DFT results

ZrAuGa [P63mc]; DFT-PBEsol; volume 18.1 Å3/atom
Mg4Pt5Cu [P4/mmm]; MACE-MPA-0 (machine-learned potential); volume 15.4 Å3/atom
K2TlPO4 [I-42m]; DFT-PBEsol; volume 17.5 Å3/atom
BaPbRhGe2 [Fmm2]; DFT-PBEsol; volume 23.1 Å3/atom
Ni5AlIn2 [Cmmm]; MACE-MPA-0 (machine-learned potential); volume 13.5 Å3/atom
LaRu2GeN [Cmcm]; PET-MAD-S 1.6 (machine-learned potential); volume 16.1 Å3/atom
ScCuAgAl3 [P6_3/mmc]; PET-OMAD-S (machine-learned potential); volume 16.6 Å3/atom
NbNi2Si2 [I4/mmm]; DFT-r2SCAN; volume 12.8 Å3/atom
La8As2PNS3 [C2/m]; GAM; volume 29.0 Å3/atom
BaCaPb [Pnma]; PET-OMat-S (machine-learned potential); volume 39.8 Å3/atom
CaSnS2 [P4/mmm]; DFT-PBEsol; volume 23.2 Å3/atom
Mg2Co3Ga [P6_3/mmc]; PET-OMat-S (machine-learned potential); volume 14.0 Å3/atom